| Crystal | Symmetry | Theory | Calculated band-gap energy [eV] |
|---|---|---|---|
| intermetallic Fe₃Pt | Pm3̄n, No. 223 | DFT (r2SCAN) | 0.00 |
| intermetallic Ca₄AgAu₂ | Cm, No. 8 | DFT (r2SCAN) | 0.00 |
| potassium cerium neptunium sulfide (KCeNpS₄) | Imma, No. 74 | hybrid DFT (HSE06) | 2.09 |
| BaMgTe₂O₇ | Ama2, No. 40 | hybrid DFT (HSE06) | 3.81 |
| CaSn3Te4 | I4/mmm | hybrid DFT (HSE06) | 0.40 |
| Zr4Zn3 | P6/mmm | DFT (r2SCAN) | 0.00 |
| indium tin selenide (In₂SnSe₄) | C2/m, No. 12 | hybrid DFT (HSE06) | 0.14 |
| K₂UTeO₇ | P2₁/c, No. 14 | DFT (r2SCAN) | 2.30 |